Calculated properties

According to DD-RSH-CAM, the point defect V_{S}⁰ in Cd₂OS in Cmc2₁ (32-atom cell) has a calculated widest band gap in the vicinity of the Fermi level of 1.992 eV and a calculated energy gap between occupied and unoccupied states of 1.992 eV.
According to PBEsol, the point defect V_{Ga}⁰ (4-fold site) in Sr₂Pt₄Ga₃As in C222 (30-atom cell) has a D(E) averaged from about 0.4 eV below to about 0.4 eV above E_F of 0.403 states/eV per atom.
According to MACE-MPA-0 (machine-learned potential), the (001) surface of LiGaSi2O6 in C2/c (9.9 Å film) has an E_surf of 1.29 J/m^2.
At the r2SCAN level, Ti₄CN₃ in P2/c shows a D(E) averaged from about 0.4 eV below to about 0.4 eV above E_F of 0.340 states/eV per atom.
According to r2SCAN, rhombohedral NdOF in R-3m has a net spin moment of 1.00 Bohr magnetons per atom.
According to HSEsol, the point defect V_{Ni}⁰ in Ir₃Ni in Pmmm (32-atom cell) has a D(E) averaged from about 0.4 eV below to about 0.4 eV above E_F of 0.800 states/eV per atom.
At the PBEsol level, Y2Ni2Ga in Immm shows a cell volume per atom of 17.9 A^3/atom.
At the HSE06 level, the point defect As_{Te} in MgHgTe₂ in C2/c (1 in 16) (remark: doubtful: the cells may differ in a second way, such as a distortion that only some of them made, so their differences needn't come from the stated change) shows a calculated widest band gap in the vicinity of the Fermi level of 1.523 eV.
At the HSE06+BSE level, YCu₃P₂(112̄0) in P3̄m1 (3.9 Å film) shows a binding energy E_b of the lowest-energy direct exciton of 0.465 eV and a lowest optically allowed excitonic transition energy of 0.945 eV.
According to r2SCAN, the point defect Au_{Mg} in Mg₂Pd₈Zn in P4/mmm (25% Au) has a D(E) averaged from about 0.4 eV below to about 0.4 eV above E_F of 0.732 states/eV per atom.
At the PBEsol level, Rb₂GeClBr₃(100) in Immm (7.8 Å film) shows an IP of 4.61 eV.
At the HSEsol level, a (001) thin film of SrS (about 15 Å thick, with Cd for the outermost Sr) shows an IP of 6.54 eV.